the study of doping limits (r²SCAN, against HSE06's band edges) run on CsGaS2-mC64 finished: VBM-referenced Fermi energy at the hole-doping limit = 0.10 eV, CBM energy minus n-type Fermi-level pinning energy = 0.34 eV
the study of doping limits (r²SCAN+rVV10, against HSE06's band edges) run on I4TeZn3 (space group No. 119) finished: VBM-referenced Fermi energy at the hole-doping limit = 0.33 eV, CBM energy minus n-type Fermi-level pinning energy = 0.62 eV